Calculated properties

Formula  Space group  System  Functional  Result  expt.
Lu₂O₂(O₂)  C2/m  C atom occupying an O lattice site, Wyckoff position 4i (0.4, 0, 0.55), chemical potentials set by the decomposition products  r2SCAN with HSE06 band edges  formation energy with Fermi level in mid gap 6.38 eV  -
Ti₂Cu₃  P4/nmm  (101) facet, outermost layer a half layer of Cu, subsurface TiCu  DFT (r2SCAN)  tensile surface stress averaged over directions 2.2 N/m  -
Cd₂Zn₂TeSe₃  C2  (30-1) facet, outermost layer Cd₂Zn₂TeSe₃, subsurface Cd₂Zn₂TeSe₃, from the bulk band edges  r2SCAN+rVV10  ionization potential 5.76 eV  -
Tl₂HfSe₃  P2₁/m  Tl vacancy, 2e site at (0.06, 0.25, 0.16), most favorable growth conditions for the defect  r2SCAN+rVV10 with HSE06 band edges  formation energy with Fermi level at valence band top (charge 0) 0.22 eV; formation energy with Fermi level at valence band top (charge -1) 0.23 eV  -
Ba₄AgAuO₆  Cmcm  -  r2SCAN with HSE06 band edges  p type limit above valence band -0.24 eV; n type limit below conduction band 0.91 eV  -
ZrSnS3  Pnma  interstitial H, in the growth that favours it most  r2SCAN+rVV10 with HSE06 band edges  formation energy with Fermi level in mid gap 1.05 eV  -
BiZrO₄  P-1  (01-1) facet, outermost layer O, subsurface O and O  DFT (r2SCAN)  tensile surface stress averaged over directions 0.3 N/m  -
U₂Co₂Al  P4/mbm  (100) facet, outermost layer Al, subsurface Co and, on the other side, outermost layer Co, subsurface U  DFT (r2SCAN)  mean surface energy 1.69 J/m²; mean tensile surface stress averaged over directions 1.8 N/m  -
YVOSe₂  C2/m  (001) facet, outermost layer a half layer of V, subsurface Se  DFT (r2SCAN)  moment within spheres of topmost atoms (V) 1.77 μB  -
Cu₂NiSiO₅  C2/m  -  r2SCAN+U  calculated band gap 1.15 eV  -
LaYPd2As2  P-3m1  (0001) surface, ending in half a plane of La over As  DFT (r2SCAN)  surface energy 1.33 J/m²  -
B-Ta2O5  C2/c  (001) surface, ending in O over O, from the bulk band edges  hybrid DFT (HSE06)  electron affinity 4.32 eV  Ta2O5 (phase not stated): electron affinity 3.3 eV